Calculated properties

| compound | case | theory | remark | quadrupole coupling C_Q of ¹⁷O [MHz] | field-gradient asymmetry η |
|---|---|---|---|---|---|
| non-crystalline InGaZnO4 | O atom (bonded to 2 In and 2 Zn; 3.53 Å from the defect) at an O vacancy (charge 0; the missing O was bonded to 2 In, 1 Ga and 1 Zn; nearest metals Ga at 1.4 Å, In at 2.0 Å, Zn at 2.5 Å, In at 2.7 Å and Zn at 3.2 Å) | DFT (r2SCAN) | such values missed their lab check; a learned potential made the glass | -3.29 | 0.39 |